Computed values

* reaction Ir(C2H4)2(Cp)* + H* → Ir(C2H4)2* + CpH* on Ir(211): rev-vdW-DF2 (remark: this method missed its lab check; an adsorbate's ring lies on the surface, and has nearly left its metal; a lower path, on which other bonds change too, may exist; the path's real top is probably higher; only an estimate, as no saddle converged) activation barrier with respect to the separately adsorbed reactants 1.89 eV
* the reaction MoO2I2* + B* → MoO2I* + BI* on Mo(321) precovered with 16.2 B per nm², 1.11 nm² cell: rev-vdW-DF2 (remark: this method missed its lab check on clean surfaces' barriers; it may split as it lands; the search may have missed a lower arrangement of the layer) activation barrier with respect to the separately adsorbed reactants 0.73 eV
* reaction Rh(EtCp)* + H* → Rh* + EtCpH* on Rh(100), EtCpH: 1-ethylcyclopentadiene: rev-vdW-DF2 (remark: this method missed its lab check; the path may rise further; only an estimate, as no saddle converged) activation barrier with respect to the separately adsorbed reactants 1.93 eV